First-principles data

compound, symmetry, system, functional, remark, result
amorphous SiO2 with 4.1 OH per nm², -, "reaction O-[C6H15Si]* + MoO2Cl2 → O-MoOCl2(O[C6H15Si])* at a full inhibitor layer of butyl(dimethylamino)dimethylsilane (bound by SiMe2(nBu)(NMe2) + H* → SiC6H15* + C2H7N; 2.1 per nm²), 1.45 nm² cell", r2SCAN+rVV10, one patch of a glass that a learned potential made; the slab has a lower form, Bader net atomic charge of the reacting Si at the saddle point 2.94 e; Bader net atomic charge of the reacting Mo at the saddle point 2.59 e
gaseous Co(allyl)(CO)3⁺, -, "doublet, cation of: (allyl)tricarbonylcobalt", ωB97X-D3(BJ), -, shortest distance from the central cobalt atom to a ligand carbon atom 1.879 angstrom; longest centre–ligand distance r_max(Co–C) 2.087 angstrom; smallest angle between two Co–C bonds at the same Co atom 96 °; maximum C–Co–C valence angle 102 °; smallest C-Co-allyl angle 103 degrees; largest C-Co-allyl angle 126 degrees
Cu, Fm-3m, "under a constant hydrostatic pressure of 4 GPa, in tension along [100], other stresses relaxed, stress and strain counted from the hydrostatic state", r²SCAN, past the first instability in r2SCAN, bond length d of the most stretched Cu–Cu pair at a tensile strain of 10% 2.597 angstrom; bond length d of the most stretched Cu–Cu pair at a tensile strain of 12.5% 2.623 angstrom; bond length d of the most stretched Cu–Cu pair at a tensile strain of 15% 2.652 angstrom; bond length d of the most stretched Cu–Cu pair at a tensile strain of 17.5% 2.682 angstrom; bond length d of the most stretched Cu–Cu pair at a tensile strain of 20% 2.712 angstrom; bond length d of the most stretched Cu–Cu pair at a tensile strain of 22.5% 2.744 angstrom
CH3NH2* → CH3* + NH2* on Ru(10-15), -, -, rev-vdW-DF2, not checked against measurements, "reaction energy relative to isolated adsorbed species, without coadsorbate interactions -0.94 eV"
"SiF3I–NiSi(010) adsorption system (nickel/silicon surface termination, Miller indices in the b < a < c setting)", -, -, r2SCAN+rVV10//rev-vdW-DF2, the same calculation in rev-vdW-DF2 missed its lab check on binding energies, harmonic free energy of adsorption at 10 Pa and 200 °C 0.75 eV; harmonic free energy of adsorption at 10 Pa and 300 °C 0.99 eV; harmonic free energy of adsorption at 10 Pa and 400 °C 1.22 eV
BHBr2(a) → BBr2(a) + H(a) on the Mo(110) facet, -, -, harmonic transition-state theory on RPBE//rev-vdW-DF2, "only an estimate, as no saddle converged; a reactant or product has no intact minimum; further bonds break past the saddle", log10 of the rate constant of the forward reaction in s⁻¹ at 200 °C 8.7; log10 of the rate constant of the forward reaction in s⁻¹ at 300 °C 9.6; log10 of the rate constant of the forward reaction in s⁻¹ at 400 °C 10.2; common logarithm of the reaction probability per molecule striking the surface from the gas at 300 °C 0.0
CH3C* → CH3* + C* on Si-terminated PtSi(011) (b < a < c setting), -, -, RPBE//rev-vdW-DF2, the surface itself rearranges, forward activation barrier from the adsorbed reactant 2.64 eV
Al3Sc, Pm-3m, "Mo on Sc's site at the superlattice intrinsic stacking fault on (111), with a shift of 1/3[-1-12]", PBEsol on r2SCAN geometries, not checked against measurements, segregation energy at the site closest to the fault plane (negative = bound) -0.181 eV
"aqueous conversion of [Zr(NCS)(OH)3(H2O)2] (distorted octahedral, singlet, ligand bound by 1 N) to [Zr(NCS)(OH)3(H2O)3] (capped octahedral, singlet, ligand bound by 1 N)", -, "balanced by liquid water; ligand, in any protonation state: thiocyanate", ωB97M-V/SMD//B3LYP-D4 with no outer waters, not checked against measurements, standard Gibbs free energy change at 25 °C 29.7 kJ/mol
dangling bond of Ge3≡Ge• type near the Ge(001)/GeO2 interface, -, "1.5 Å into the Ge from interface 2, total charge +1, reaction: Ge-H + H on an anion → bare Ge + H2", r²SCAN, one path at one site in one model; the reactants have a lower arrangement; not checked against measurements, "energy of the initial state with respect to a lone neutral dangling bond, a free H2 molecule and a hole at the Ge VBM -0.05 eV"
gas-phase dissociation Zr(iPr)Cl3 → Zr(iPr)Cl2 + Cl, -, -, B2GP-PLYP-D3(BJ)//ωB97X-D3(BJ), not checked against measurements, 0 K bond dissociation energy 5.13 eV
clean α-Al2O3(0001), -, "surface Al atom (bonded to H and 3 O; 0.5 Å above the adsorbate-free surface's top heavy atom) beside reacted SiH3(NiPr2) (split into C6H16NSi (on Al and O) and H (on Al)), coverage 0.73 per nm²", PBEsol ΔSCF on r2SCAN+rVV10 geometries, "its lab check passed, but had no case like this; its calibration, in a metal, may not carry over; other products may be lower", "Al 2p3/2 binding energy (referenced to the vacuum level of the adsorbate-free surface, calibrated to one measured line) 77.38 eV"
aqueous cleavage of the Si-N bond of Si(OH)3-NH2 (a cluster model of silicon nitride) by acetic acid, -, "3 further explicit waters, etchant at 1 mol/L, associative path", PBE0-D3(BJ)/SMD//B3LYP-D4, this method missed its lab check, "ΔG(separated reactants → reactant complex) at 25 °C -3.0 kJ/mol; Gibbs energy of activation Δ‡G for TS1 measured from the isolated reactants (formation of the Si-O bond, 25 °C) 10.2 kJ/mol; relative Gibbs energy of the intermediate adduct (25 °C, separated reactants taken as zero) -14.7 kJ/mol; ΔG‡(TS2) with respect to the separated reactants for Si–N bond scission at 25 °C 17.7 kJ/mol; G(product complex) − G(separated reactants) at 25 °C -19.3 kJ/mol"
neutral Zn atom interacting with a neutral Se atom in vacuum, -, "lowest electronic state found, relative to the separate atoms", scalar-relativistic MP2, not checked against measurements, interatomic potential energy U(r) at r = 1.4 Å 14.74 eV; interatomic potential energy U(r) at r = 1.5 Å 8.528 eV; interatomic potential energy U(r) at r = 1.6 Å 4.509 eV; interatomic potential energy U(r) at r = 1.8 Å 0.371 eV; interatomic potential energy U(r) at r = 2 Å -1.022 eV; interatomic potential energy U(r) at r = 2.2 Å -1.194 eV
lone Pt atom on a substrate-free pristine 1H-MoSe2 single layer, -, -, rev-vdW-DF2 on r2SCAN+rVV10 geometries, the same calculation in r2SCAN+rVV10 missed its lab check, "binding energy at the most stable site, relative to the free atom (positive = bound) 2.95 eV"
dimethylaluminum chloride (DMAC) adsorbed on Cl-terminated Si(111) with one Cl per outermost Si atom, -, "coverage 0.87 per nm², intact", HSE06-D3//r2SCAN+rVV10, "not checked against measurements; counts from the monomer, though the vapour can be largely dimers", "adsorption energy, defined as E(adsorbate/surface) − E(surface) − E(free adsorbate) -0.43 eV"
ferroelectric o-phase (Pca21) Hf0.5Zr0.5O2 (111) layer between two grounded Ru (0001) contacts, -, "6 cation planes thick, ordered alloy, hcp Ru strained to fit the film, abrupt single-domain model, polarization counted from cubic fluorite, with 1/2 O removed and 1/2 N added for each outermost cation at its top interface, polarized toward the top interface", RPBE on r2SCAN+rVV10 geometries, not checked against measurements, internal electric field along the film normal (positive along the polarization) -0.9 MV/cm
gaseous Si(CH3)2(N(CH3)2)(NHSiH2NHSiH2N(CH3)2), -, -, ωB97X-D3(BJ), -, dipole moment μ 1.31 D
bare W(110), -, "reaction WCl5 → WCl4* + Cl* at a full inhibitor layer of (dimethylamino)trimethylsilane (bound by SiMe3(NMe2) → SiC5H14N* + ½ H2; 2.0 per nm²), 1.48 nm² cell, gas at 10 Pa", transition-state theory on r2SCAN+rVV10, "not checked against measurements; from a constrained structure, not a true saddle; other bonds change too; the inhibitors move aside, over an unknown barrier; the product can fall back, so it assumes a further step that takes 1 s; with estimated vibrations", "log10(net TOF / s⁻¹) at 250 °C, without competing reactions 1.4; log10(net TOF / s⁻¹) at 400 °C, without competing reactions 1.1; log10(net TOF / s⁻¹) at 550 °C, without competing reactions 0.9"
Ti(HCl)(NH)Cl3 adsorbed on N/Ti-terminated TiN(100), -, -, rev-vdW-DF2, -, Ti–N bond length in the adsorbate 1.85 angstrom; N–H bond length in the adsorbate 1.02 angstrom
InP (indium phosphide), -, Fe at an interstitial site, r2SCAN+rVV10 with HSE06 band edges, a lower state may be missing; such peaks were too low in GaN, peak emission energy Eem for electron capture at charge +2 (if radiative) 0.70 eV
otherwise H-terminated Ge(001)-(2×1), -, "reaction SiH3Cl(g) → SiH2Cl* + H* (dissociative adsorption) at the two atoms of one dimer (bare Ge and bare Ge), 2.56 nm² cell", r2SCAN+rVV10, -, bond distance of the new Si-Ge bond in the product state 2.37 angstrom; bond distance of the new H-Ge bond in the product state 1.54 angstrom
"Al/Sb co-substituted rutile TiO2 (1 Al and 1 Sb per 8 f.u., each replacing one Ti)", -, "lowest arrangement found, stress-free, space group Cm, the ideal rutile cell's axes a ≤ b", GGA-PBEsol, not checked against measurements, unit-cell dimension a 4.588 angstrom; unit-cell edge length b 4.588 angstrom; lattice parameter c 2.956 angstrom; cell volume divided by the number of formula units 31.10 Å^3; maximum lattice angle deviation from 90° 0.1 °
gas-phase dissociative electron attachment e⁻ + ZnMeCl → ZnCl + CH3⁻, -, -, CCSD(T)//ωB97X-D3(BJ), not checked against measurements, thermochemical reaction threshold ΔE(0 K) 3.25 eV
MoO2* on the Mo/N-terminated β-Mo2N(001) surface, -, -, rev-vdW-DF2, this method missed its lab check on binding energies, harmonic free energy of adsorption at 10 Pa and 200 °C -4.85 eV; harmonic free energy of adsorption at 10 Pa and 300 °C -4.56 eV; harmonic free energy of adsorption at 10 Pa and 400 °C -4.27 eV
O interstitial in an amorphous In-Ga mixed oxide (In:Ga = 1:2 by moles of metal), -, "at a site where it rests at charge 0 as a peroxide ion, with O bonded to Ga at 1.95 Å, In at 2.36 Å, and O bonded to Ga at 1.91 Å, In at 2.17 Å", DD-PBE0, "a learned potential made the glass; not checked against measurements, and a related check on crystals missed; one site in one model; includes a lasting rearrangement of the glass", Ec − ε(0/2−) 1.79 eV; ε(0/2−) − Ev 2.05 eV
one Rh atom on free-standing graphene with a divacancy whose 4 rim atoms are replaced by O, -, -, RPBE on r2SCAN+rVV10 geometries, not checked against measurements, "activation energy for penetration of the sheet from the site where it lands 1.50 eV; Eb for penetration through the sheet, from the most stable site 1.15 eV"
low-density amorphous structure of InGaZnO4 at 4.75 grams per cubic centimetre, -, "O atom (bonded to 1 In and 3 Ga; to 1 In and 2 Ga without the defect; 2.75 Å from the defect) at an O vacancy holding two H (charge 0; as two H on metals; the missing O was bonded to 2 In, 1 Ga and 1 Zn; nearest metals Zn at 2.0 Å, Ga at 2.4 Å, In at 2.5 Å, In at 2.5 Å and Ga at 3.3 Å)", LAK on r2SCAN geometries, such values missed their lab check; a learned potential made the glass, nuclear quadrupole coupling constant C_Q of ¹⁷O 2.94 MHz
a shorted capacitor of polar (Pca21) Hf0.5Zr0.5O2 (001) between O-ended IrO2(100) electrodes, -, "8 cation planes thick, ordered alloy, rutile IrO2 strained to fit the film, abrupt single-domain model, polarization counted from cubic fluorite, polarized from bottom to top, with one O moved from the film's outermost layer into the electrode at the top interface, one per 79 Å², neutral cell", r2SCAN+rVV10, not checked against measurements; an electrode reconstructed; the film became distorted at an interface, "defect-to-bottom-electrode electron transfer (Bader, electrode atoms only) -0.01; electrons transferred from defect to top-electrode atoms (Bader) 0.55; Bader charge of the moved O -0.45 e; depth of the moved O past the electrode's first metal plane 0.52 Å"
Hf0.5Zr0.5O2 (polar orthorhombic Pca2₁) doped with Al on 6.25% of the cation sublattice and charge-balanced by vacancies on 1.56% of O sites, -, "(111) film at 0% biaxial strain, one quasi-random Hf15Zr15Al2O63 cell", r2SCAN+rVV10, -, average AIM (Bader) charge of Al 2.59 e; average AIM (Bader) charge of Hf 2.73 e; average AIM (Bader) charge of Zr 2.69 e; average AIM (Bader) charge of O -1.37 e
gas-phase reaction PtCpMe3 → PtMe3 + Cp, -, -, a collision-limit estimate on CCSD(T)//PBE0-D3(BJ), not checked against measurements, upper-limit estimate of log10(k∞ / s⁻¹) at T = 200 °C -14.7; upper-limit estimate of log10(k∞ / s⁻¹) at T = 300 °C -8.5; upper-limit estimate of log10(k∞ / s⁻¹) at T = 400 °C -4.1
the gas-phase reaction Nb(NtBu)Br3 → Nb(NtBu)Br2 + Br, -, -, PBE0-D3(BJ), -, "d(Nb-Br) to the leaving ligand in the reactant 2.441 angstrom; summed Wiberg-Mayer bond order to the departing ligand 0.95; inverse compliance constant of the breaking bond 209 N/m; q_Bader(leaving ligand) in the reactant -0.53 e; bond snapping energy (electronic, unrelaxed fragments) 415 kJ/mol"